Calculated properties

When C12H16CaCl2N4O4 in C2/c is calculated with r²SCAN+rVV10, the heat of formation is -0.54 eV per atom.
When Mo3Fe8Ru in P3m1 is calculated with r2SCAN meta-GGA, the heat of formation is 0.15 eV per atom.
When TiP2H8Br6 in P-3m1 is calculated with r²SCAN+rVV10, the heat of formation is -0.55 eV per atom.
We ran r2SCAN meta-GGA on Fe3PtAs8 in P2/m and found that its heat of formation is -0.21 eV per atom.
We ran r2SCAN meta-GGA on Zr2BN in Cmcm and found that its heat of formation is -1.37 eV per atom.
When K2Zr3OF12 in R-3m is calculated with r2SCAN meta-GGA, the heat of formation is -3.89 eV per atom.
We ran r²SCAN+rVV10 on Fr2NiSe2 in Immm and found that its heat of formation is -0.90 eV per atom.
When Sr2Pd3Ga2 in C2/m is calculated with r2SCAN meta-GGA, the heat of formation is -0.67 eV per atom.
When La3Rh2Zn4 in C2/m is calculated with r2SCAN meta-GGA, the heat of formation is -0.56 eV per atom.
When PdVO4 in I41md is calculated with r2SCAN meta-GGA, the heat of formation is -1.57 eV per atom.
When C4H8Cl2CuN2O4 in C2/c is calculated with r²SCAN+rVV10, the heat of formation is -0.46 eV per atom.
We ran r2SCAN meta-GGA on YbSiO3 in Pm-3m and found that its heat of formation is -2.96 eV per atom.
We ran r2SCAN meta-GGA on PuPd in Pnma and found that its heat of formation is -0.61 eV per atom.
We ran r2SCAN meta-GGA on La8RuRh5 in I-4 and found that its heat of formation is -0.65 eV per atom.
We ran r2SCAN meta-GGA on Ca2Mg2GeSi in P4mm and found that its heat of formation is -0.56 eV per atom.
We ran r²SCAN+U on RaMn2F6 in P-31m and found that its heat of formation is -3.32 eV per atom.